Simulation summary

formula, space group, method, result
CoIr₃, "P4/mmm, #123", r²SCAN+SOC, magnetic anisotropy constant K 6.08 MJ/m³; magnetocrystalline anisotropy energy 2.0 meV per magnetic atom; magnetic anisotropy field HK 36 T; magnetic hardness parameter κ 6.46; BH_max limit 36 kJ/m³; magnetization due to electron spin 0.43 T
CsFeF₄, "P4/nmm, #129", r²SCAN+U, electron effective mass mn* (density of states) 31 m_0; effective conduction band density of states (300 K) 4.3e+21 cm^-3; separation between the lowest conduction band and the next one of the same spin 0.00 eV; hole effective mass mp* 5.9 m_0; effective hole mass for density of states calculations 11 m_0; valence band effective density of states Nv at room temperature 8.7e+20 cm^-3
Ba₂ZnIn₂, "C2/m, #12", DFT-r2SCAN, "ωp 2.22 eV; vF,rms 3.15 ×10⁵ m/s; ρλ 33.7 ×10⁻¹⁶ Ω m²; lowest free-carrier plasma energy 1.94 eV; ħω_p (max) 2.57 eV; resistivity × MFP along the best axis 25.3 ×10⁻¹⁶ Ω m²"
Sc₃PdIn₃Ge₂, "P6̄2m, #189", DFT-r2SCAN, shear modulus 35.7 GPa; tensile modulus 94.8 GPa; Poisson ratio 0.33; D_calc 6.74 g/cc; bulk modulus B 91.5 GPa; universal anisotropy index A^U 1.3